## aqueous-phase scission of the silicon–oxygen bond in Si(OH)2F-OSi(OH)3 (a molecular model for SiO2) by H3PO4, no additional explicit waters, 1 M etchant, associative pathway
ωB97M-V/SMD//B3LYP-D4 results
remark: this method missed its lab check
gas-phase electronic component of the free-energy barrier at 25 °C: -45.4 kJ/mol
continuum solvation term of the activation Gibbs energy ΔG‡ at 25 °C: 46.8 kJ/mol
ZPE part of the Gibbs barrier (25 °C): 3.2 kJ/mol
finite-temperature enthalpy correction to the Gibbs free energy barrier (without ZPVE) at 25 °C: -4.1 kJ/mol
contribution of the entropy of activation to ΔG‡ at 25 °C (−TΔS‡): 60.6 kJ/mol

## Ge-H bond cleavage of cluster GeH2(SiH3)-H (SiGe model) by H2O(aq) helped by H3PO4, with 3 extra water molecules treated explicitly, 1 mol L⁻¹ etchant, direct pathway involving no adduct
ωB97M-V/SMD//B3LYP-D4 results
remark: this method missed its lab check; ωB97M-V's barriers for Ge and SiGe are far above those from measured etch rates
gas-phase electronic component of the free-energy barrier at 25 °C: 101.1 kJ/mol
continuum solvation term of the activation Gibbs energy ΔG‡ at 25 °C: 2.5 kJ/mol
ZPE part of the Gibbs barrier (25 °C): 1.1 kJ/mol
finite-temperature enthalpy correction to the Gibbs free energy barrier (without ZPVE) at 25 °C: -0.8 kJ/mol
contribution of the entropy of activation to ΔG‡ at 25 °C (−TΔS‡): 52.5 kJ/mol

## oxidation of the Si-Si bond in the silicon cluster model SiH2(SiH3)-SiH3 by aqueous H2O2/HCl, +3 explicit H2O, [preassociated etchant] = 1 M, one-step oxidation
ωB97M-V/SMD//B3LYP-D4 results
remark: this method missed its lab check
gas-phase electronic component of the free-energy barrier at 25 °C: 131.9 kJ/mol
continuum solvation term of the activation Gibbs energy ΔG‡ at 25 °C: -48.5 kJ/mol
ZPE part of the Gibbs barrier (25 °C): -0.3 kJ/mol
finite-temperature enthalpy correction to the Gibbs free energy barrier (without ZPVE) at 25 °C: -0.1 kJ/mol

## hafnium silicate model compound SiF3-OHf(OH)3 undergoing Si–O cleavage by H3PO4 in aqueous medium, 1 M etchant, 3 more waters treated explicitly, associative channel
ωB97M-V/SMD//B3LYP-D4 results
remark: this method missed its lab check; the metal has fewer neighbors than in many solids, so may react far more easily than its film; the metal may hold too few waters; forms with a further bridge, which can be much lower, were left out
gas-phase electronic component of the free-energy barrier at 25 °C: 235.8 kJ/mol
continuum solvation term of the activation Gibbs energy ΔG‡ at 25 °C: -175.5 kJ/mol
ZPE part of the Gibbs barrier (25 °C): -5.3 kJ/mol
finite-temperature enthalpy correction to the Gibbs free energy barrier (without ZPVE) at 25 °C: 0.5 kJ/mol
contribution of the entropy of activation to ΔG‡ at 25 °C (−TΔS‡): -1.1 kJ/mol

## aqueous-phase attack of the H2PO4⁻ ion that cleaves the Si–N bond of Si(NH2)(OH)2-N(SiH3)2 (a cluster representing silicon nitride), 1 M etchant, 3 more waters treated explicitly, associative channel
ωB97M-V/SMD//B3LYP-D4 results
remark: this method missed its lab check; probably overstates the barrier, as another protonated group would leave first; ωB97M-V's Si-N barriers are far below those from measured etch rates
gas-phase electronic component of the free-energy barrier at 25 °C: 85.5 kJ/mol
continuum solvation term of the activation Gibbs energy ΔG‡ at 25 °C: -43.9 kJ/mol
ZPE part of the Gibbs barrier (25 °C): -3.5 kJ/mol
finite-temperature enthalpy correction to the Gibbs free energy barrier (without ZPVE) at 25 °C: -2.0 kJ/mol
contribution of the entropy of activation to ΔG‡ at 25 °C (−TΔS‡): 3.7 kJ/mol

## Si–H bond cleavage in SiH(OH)2-H by OH⁻ in aqueous solution, 1 M etchant, 3 more waters treated explicitly, associative channel
ωB97M-V/SMD//B3LYP-D4 results
remark: this method missed its lab check
gas-phase electronic component of the free-energy barrier at 25 °C: 33.9 kJ/mol
continuum solvation term of the activation Gibbs energy ΔG‡ at 25 °C: 11.9 kJ/mol
ZPE part of the Gibbs barrier (25 °C): -3.1 kJ/mol
finite-temperature enthalpy correction to the Gibbs free energy barrier (without ZPVE) at 25 °C: -2.5 kJ/mol
contribution of the entropy of activation to ΔG‡ at 25 °C (−TΔS‡): 5.7 kJ/mol

## aqueous oxidation of the Si-Sb bond of SiH2(OH)-SbH2 (a cluster model of antimony-doped silicon) by H2O2 with HF, +3 explicit H2O, [preassociated etchant] = 1 M, one-step oxidation
ωB97M-V/SMD//B3LYP-D4 results
remark: this method missed its lab check
gas-phase electronic component of the free-energy barrier at 25 °C: 17.1 kJ/mol
continuum solvation term of the activation Gibbs energy ΔG‡ at 25 °C: 17.4 kJ/mol
ZPE part of the Gibbs barrier (25 °C): 3.5 kJ/mol
finite-temperature enthalpy correction to the Gibbs free energy barrier (without ZPVE) at 25 °C: -1.3 kJ/mol
contribution of the entropy of activation to ΔG‡ at 25 °C (−TΔS‡): 54.7 kJ/mol

## the aqueous cleavage of the Ge-O bond of Ge(OH)3-OSiH3 (a cluster model of SiGe's oxide) by acid hydrolysis with H3O⁺, no further explicit waters, etchant at 1 mol/L, associative path
ωB97M-V/SMD//B3LYP-D4 results
remark: this method missed its lab check; with so few waters the barrier may be far off
gas-phase electronic component of the free-energy barrier at 25 °C: 14.6 kJ/mol
continuum solvation term of the activation Gibbs energy ΔG‡ at 25 °C: 27.9 kJ/mol
ZPE part of the Gibbs barrier (25 °C): 4.4 kJ/mol
finite-temperature enthalpy correction to the Gibbs free energy barrier (without ZPVE) at 25 °C: -2.9 kJ/mol
contribution of the entropy of activation to ΔG‡ at 25 °C (−TΔS‡): 8.1 kJ/mol